nitrogen substituting for oxygen together with added hydrogen near the amorphous HfO2/amorphous In3GaZn2O8 interface (at a depth of 6.4 Å in amorphous In3GaZn2O8 from interface 1) was studied in HSE06 (remark: one site in one model; a metastable level; the passivant doesn't stay bonded at the defect; includes a wider rearrangement of the stack; its depth differs with its charge; this method missed its lab check), where its thermodynamic charge-state transition energy (+6/+5) measured from the valence band top of amorphous In3GaZn2O8 equals 1.09 eV.